Simulation summary

Q: What does TASK give for oxygen interstitial close to the amorphous HfO2/amorphous Al2O3 interface (0.9 Å into the amorphous Al2O3 from interface 2, bonded to 2 O at charge +2, bonded to 2 Al + 2 Hf at charge -2) (remark: one site in one model; shallow levels aren't counted; the defect moves or rebonds away from this site; its depth differs with its charge)?
A: The preferred charge state for a Fermi level at the valence band top of amorphous HfO2 is 2 e and the q(E_F = E_CBM), a-HfO2 is -2 e.

Task: estimate the TASK result for Mg on Hf's site near the interface of amorphous HfO2 on amorphous SiO2 (0.2 Å into the amorphous SiO2 from interface 2, at a site bonded to 7 O) (remark: one site in one model; shallow levels aren't counted; includes a wider rearrangement of the stack).
Answer: preferred charge state for a Fermi level at the valence band top of amorphous HfO2 0.00 e and q(E_F = E_CBM), a-HfO2 -2 e